DFT results

Formula  Symmetry  Functional  Remark  Result
PdNb4Se8  P63/mmc  r²SCAN  -  real part of the dielectric function at 633 nm 11; imaginary part of the dielectric constant at a wavelength of 633 nm 7.5
Cu6MgO8  Fm-3m  r²SCAN  -  intraband plasma frequency 1.53 eV; v_F,rms 2.65 ×10⁵ m/s; ρ_0 × λ 60.3 ×10⁻¹⁶ Ω m²; current spin polarisation P 96 %
Pd8Sb2Se  C2/m  r²SCAN  -  ε_2^inter(0.5 eV) 74; ε_2^inter(0.75 eV) 54; ε_2^inter(1 eV) 37; ε_2^inter(1.25 eV) 26; ε_2^inter(1.5 eV) 21; ε_2^inter(2 eV) 14
Ba2HoO3Cl  P4/nmm  HSE  4f levels left out  calculated minimum vertical gap between the valence and conduction bands 4.89 eV
Ca2Ir3PtSi4  P-4m2  r²SCAN  metallic, and in good metals electrons carry most of the heat  B/G ratio 3.38; P-wave velocity V_P 4.86 km/s; v_t 2.24 km/s; mean sound velocity v_m 2.52 km/s; θ_Debye 293 K; minimum lattice contribution to the thermal conductivity 0.79 W/(m K)
ScTiGa6  P4/mmm  r²SCAN  -  reflectance (λ = 450 nm) 59 %; reflectance (λ = 550 nm) 63 %; reflectance (λ = 633 nm) 59 %; reflectance (λ = 650 nm) 58 %
CH4N6  P21/c  r2SCAN+rVV10  -  m_e*[010] 6.8 m₀; electron effective mass along an axis tilted 12 degrees from [10−1] 7.6 m₀; electron effective mass along an axis tilted 16 degrees from [101] 27 m₀
BaCuPaS4  P21/m  r²SCAN  -  DOS effective mass m_d* of the conduction band 16 m₀; conduction band effective density of states N_c at room temperature 1.7e+21 per cm³; CB1–CB2 separation 0.00 eV; hole effective mass m_h* 0.74 m₀; density of states effective mass of holes 2.2 m₀; effective density of states for holes at room temperature 7.9e+19 per cm³
RbGe3As3  Pnma  r2SCAN+rVV10  -  electron effective mass m* 0.37 m₀
La2PdAl6Si4  R-3m  r²SCAN  -  volume 20.7 A^3/atom
La2RuSn2  C2/m  r²SCAN  -  volume 27.5 A^3/atom
ScMg14Zr  P4/mmm  r²SCAN  -  ε_2^inter(3 eV) 11; ε_2^inter(5 eV) 1.6
NiRh7  Fm-3m  r²SCAN  -  nearest-neighbour Ni–Rh distance 2.67 Å; nearest-neighbour Rh–Rh distance 2.67 Å
Ag2GeTe3  Cmc21  r2SCAN+rVV10  -  c-axis hole mass m_h,c 0.36 m₀; hole effective mass along the b axis 0.71 m₀; hole effective mass along [100] 1.5 m₀
Y6Zn5Ga  Cmmm  r²SCAN  -  elastic stiffness C44 52.1 GPa; elastic stiffness C55 53.0 GPa; elastic stiffness C66 27.0 GPa
monazite-type plutonium(III) phosphate  -  r²SCAN  -  Pu spin moment magnitude (with SOC) 4.34 Bohr magnetons; spin contribution to the total magnetic moment with SOC 4.85 μB per formula unit